{"formula": "Sn2Ge5Si", "sg": "P3m1", "case": "+3.6% shear strain between [0001] and [11-20]", "xc": "r2SCAN", "mean nearest-neighbor separation [Å]": 2.502, "shortest Si–neighbor distance in the first coordination shell [Å]": 2.488, "d_max from Si to its first coordination shell [Å]": 2.612}
{"formula": "niobium molybdenum oxide NbMoO5", "sg": "Amm2, #38", "case": "(010) biaxial strain, ε_∥ = +2%, ε_⊥ = 0", "xc": "PBEsol", "mean nearest-neighbor separation [Å]": 1.915, "shortest O–neighbor distance in the first coordination shell [Å]": 1.826, "d_max from O to its first coordination shell [Å]": 2.091}
{"formula": "antimony pentafluoride (SbF5)", "sg": "P6_3/mmc, #194", "xc": "r²SCAN+D3(BJ)", "mean nearest-neighbor separation [Å]": 1.859, "⟨d⟩ from the Sb site to its 5 NNs [Å]": 1.862}
{"formula": "aluminum lutetium oxide AlLuO3", "sg": "P3m1, #156", "case": "constrained to the ScLuO3 lattice", "xc": "PBE", "mean nearest-neighbor separation [Å]": 1.991, "⟨d⟩ from the Al site to its 4 NNs [Å]": 1.956}
{"formula": "fluorite calcium fluoride", "case": "(001) biaxial strain, ε_∥ = +2%, ε_⊥ = 0", "xc": "PBEsol", "mean nearest-neighbor separation [Å]": 2.381, "shortest Ca–neighbor distance in the first coordination shell [Å]": 2.381, "d_max from Ca to its first coordination shell [Å]": 2.381}
{"formula": "hafnium germanide HfGe", "sg": "F-43m, #216", "xc": "PBE", "mean nearest-neighbor separation [Å]": 2.646, "lattice parameter a [Å]": 6.110, "⟨d⟩ from the Hf site to its 4 NNs [Å]": 2.646}
{"formula": "lanthanum palladium gold silicide La2PdAuSi4", "sg": "Amm2, #38", "case": "constrained to the La2PdCoSi4 lattice", "xc": "PBEsol", "mean nearest-neighbor separation [Å]": 2.590, "⟨d⟩ from the Au site to its 6 NNs [Å]": 2.509}
{"formula": "Ga3SbN4", "sg": "P-43m", "case": "on the lattice of Ga3AlN4", "xc": "PBEsol", "mean nearest-neighbor separation [Å]": 1.913, "⟨d⟩ from the Sb site to its 4 NNs [Å]": 2.094}
{"formula": "chromium(III) bromide (CrBr3)", "case": "two-dimensional (2D) nanosheet, in-plane ε_xx = ε_yy = +1%", "xc": "PBE", "mean nearest-neighbor separation [Å]": 2.527, "thickness between the outermost atoms [Å]": 2.864, "shortest Cr–neighbor distance in the first coordination shell [Å]": 2.527, "d_max from Cr to its first coordination shell [Å]": 2.527}
{"formula": "FePt2Ni intermetallic", "sg": "P4/mmm, #123", "case": "[100], [001] shear strain component = +0.75%", "xc": "PBE", "mean nearest-neighbor separation [Å]": 2.662, "shortest Pt–neighbor distance in the first coordination shell [Å]": 2.662, "d_max from Pt to its first coordination shell [Å]": 2.733}
{"formula": "anatase hafnium dioxide", "case": "[110], [001] shear strain component = +2.4%", "xc": "PBEsol", "mean nearest-neighbor separation [Å]": 2.047, "shortest O–neighbor distance in the first coordination shell [Å]": 2.047, "d_max from O to its first coordination shell [Å]": 2.117}
{"formula": "Ta4Al3Ru intermetallic", "sg": "Im-3m, #229", "case": "constrained to the Sc4Al3Ru lattice", "xc": "PBEsol", "mean nearest-neighbor separation [Å]": 2.859, "⟨d⟩ from the Ta site to its 8 NNs [Å]": 2.859}
{"formula": "SnGeBi4Se8", "case": "sheet, +1% biaxial strain in its plane", "xc": "r2SCAN", "mean nearest-neighbor separation [Å]": 2.833, "thickness between the outermost atoms [Å]": 10.82, "shortest Sn–neighbor distance in the first coordination shell [Å]": 2.792, "d_max from Sn to its first coordination shell [Å]": 2.828}
{"formula": "NaMnBi intermetallic", "sg": "P4/nmm, #129", "case": "(110) biaxial strain, ε_∥ = +1.5%, ε_⊥ = 0", "xc": "r2SCAN", "mean nearest-neighbor separation [Å]": 3.027, "shortest Na–neighbor distance in the first coordination shell [Å]": 3.338, "d_max from Na to its first coordination shell [Å]": 3.501}
{"formula": "AlGa2N2As", "sg": "P3m1, #156", "case": "+3.6% uniaxial deformation along [11-20], cell otherwise fixed", "xc": "PBEsol", "mean nearest-neighbor separation [Å]": 2.017, "shortest N–neighbor distance in the first coordination shell [Å]": 1.910, "d_max from N to its first coordination shell [Å]": 2.063}
{"formula": "copper scandium tin oxide CuScSn2O6", "sg": "R3, #146", "case": "constrained to the CuAlSn2O6 lattice", "xc": "PBE", "mean nearest-neighbor separation [Å]": 2.014, "⟨d⟩ from the Sc site to its 6 NNs [Å]": 2.099}
{"formula": "Sn2TeS", "sg": "P4/mmm, #123", "case": "constrained to the Pb2TeS lattice", "xc": "r2SCAN", "mean nearest-neighbor separation [Å]": 3.141, "⟨d⟩ from the Sn site to its 6 NNs [Å]": 3.145}
{"formula": "Ti2CSn MAX phase", "sg": "P63/mmc", "case": "+1.6% biaxial strain in the (0001) plane, other dimensions held", "xc": "PBEsol", "mean nearest-neighbor separation [Å]": 2.346, "shortest Ti–neighbor distance in the first coordination shell [Å]": 2.142, "d_max from Ti to its first coordination shell [Å]": 2.142}
{"formula": "RuCoAgAl", "sg": "F-43m", "case": "on the lattice of RuRhAgAl", "xc": "PBE", "mean nearest-neighbor separation [Å]": 2.677, "⟨d⟩ from the Co site to its 8 NNs [Å]": 2.677}
{"formula": "Fe3SSe2", "sg": "Cmcm, #63", "case": "constrained to the Cu3SSe2 lattice", "xc": "PBE", "mean nearest-neighbor separation [Å]": 2.310, "mean first-shell distance ⟨R⟩ for the Fe site [Å]": 2.349}
{"formula": "InSbTe3", "case": "two-dimensional (2D) nanosheet, in-plane ε_xx = ε_yy = +1.5%", "xc": "PBE", "mean nearest-neighbor separation [Å]": 2.994, "thickness between the outermost atoms [Å]": 7.139, "shortest Te–neighbor distance in the first coordination shell [Å]": 2.950, "d_max from Te to its first coordination shell [Å]": 3.263}
{"formula": "hafnium titanium oxide HfTi3O8", "sg": "C2/m, #12", "case": "[001], [010] shear strain component = +2.4%", "xc": "r2SCAN", "mean nearest-neighbor separation [Å]": 1.962, "shortest Hf–neighbor distance in the first coordination shell [Å]": 2.051, "d_max from Hf to its first coordination shell [Å]": 2.066}
{"formula": "In2NSb", "sg": "R3m", "case": "+1.5% uniaxial strain along [11-20], other dimensions held", "xc": "r2SCAN", "mean nearest-neighbor separation [Å]": 2.354, "shortest Sb–neighbor distance in the first coordination shell [Å]": 2.766, "d_max from Sb to its first coordination shell [Å]": 2.940}
{"formula": "TaScSe2Te2", "sg": "P3m1, #156", "case": "constrained to the ScTaS2Te2 lattice", "xc": "PBE+D3(BJ)", "mean nearest-neighbor separation [Å]": 2.682, "⟨d⟩ from the Se site to its 3 NNs [Å]": 2.571}
{"formula": "HfWO4", "sg": "Pc", "case": "+3% uniaxial strain along [001], other dimensions held", "xc": "PBEsol", "mean nearest-neighbor separation [Å]": 2.053, "shortest W–neighbor distance in the first coordination shell [Å]": 1.983, "d_max from W to its first coordination shell [Å]": 2.193}
{"formula": "lutetium cadmium germanide LuCdGe", "sg": "P6_3/mmc, #194", "case": "constrained to the LuAuGe lattice", "xc": "PBE", "mean nearest-neighbor separation [Å]": 2.756, "⟨d⟩ from the Cd site to its 7 NNs [Å]": 2.890}
{"formula": "Cd2HgS2Se", "sg": "Imm2, #44", "case": "constrained to the HgZn2S2Se lattice", "xc": "PBEsol", "mean nearest-neighbor separation [Å]": 2.407, "⟨d⟩ from the Cd site to its 4 NNs [Å]": 2.415}
{"formula": "IrCo intermetallic", "sg": "R-3m, #166", "case": "+2.4% uniaxial deformation along [0001], cell otherwise fixed", "xc": "PBEsol", "mean nearest-neighbor separation [Å]": 2.614, "shortest Ir–neighbor distance in the first coordination shell [Å]": 2.614, "d_max from Ir to its first coordination shell [Å]": 2.633}
{"formula": "bismuth pyrostannate (Bi2Sn2O7)", "sg": "Fd-3m, #227", "case": "constrained to the Bi2Ru2O7 lattice", "xc": "r2SCAN", "mean nearest-neighbor separation [Å]": 2.070, "⟨d⟩ from the Sn site to its 6 NNs [Å]": 2.011}
{"formula": "indium gallium phosphide In6GaP7", "sg": "R3m, #160", "case": "constrained to the In6GaAs7 lattice", "xc": "PBEsol", "mean nearest-neighbor separation [Å]": 2.592, "⟨d⟩ from the P site to its 4 NNs [Å]": 2.613}
{"formula": "Cd7HgS6Te2", "sg": "P3m1, #156", "case": "(0001) biaxial strain, ε_∥ = +2%, ε_⊥ = 0", "xc": "PBEsol", "mean nearest-neighbor separation [Å]": 2.586, "shortest Cd–neighbor distance in the first coordination shell [Å]": 2.532, "d_max from Cd to its first coordination shell [Å]": 2.854}
{"formula": "Sn3Si2C3", "sg": "Amm2, #38", "case": "constrained to the Ge3Si2C3 lattice", "xc": "PBE", "mean nearest-neighbor separation [Å]": 1.899, "⟨d⟩ from the Sn site to its 2 NNs [Å]": 2.132}